Within r2SCAN, Mg substituting for Nb in beta-Nb2C in P-31m (1 in 18) is found to have an electronic DOS in a window of about ±0.4 eV centered on the Fermi energy of 0.469 states/eV per atom.
Within r2SCAN, Au substituting for As (6-fold site) in As₂Se₃ in C2/m, No. 12 (sublattice concentration 1/12) (remark: doubtful: it includes the strain energy of another functional's geometry) is found to have a ΔE_sub of 0.32 eV.
Bi substituting for Sn in a sheet of ZrSnS4 (1 in 6) was studied in GAM (remark: doubtful: it includes the strain energy of another functional's geometry), where its ΔE_sub equals 0.91 eV.
Within r2SCAN, Ta substituting for Zn in Cu2ZnSnS4 in I-42m (1 in 4) is found to have a ΔE_sub of 1.28 eV.
A (101)-oriented surface of Mo₂Ni in I4/mcm, No. 140 (7.4 Å thick) was studied in PBEsol, where its calculated band-gap energy equals 0.00 eV.
Within optPBE-vdW, Hf12TeS3 in P1 is found to have a calculated band-gap energy of 0.00 eV.
Within HSE06, Sr substituting for Na in NaBC in P6₃/mmc, No. 194 (12.5% Sr doping) (remark: doubtful) is found to have a calculated max. energy gap near E_F of 1.050 eV, a cell spin magnetic moment of 0.444 μ_B and a maximum site-projected spin moment of 0.035 μ_B.
Within HISS, a (100)-oriented surface of Hf₄Ru₃Ir in I4/mmm, No. 139 (9.1 Å thick) is found to have a calculated band-gap energy of 0.00 eV.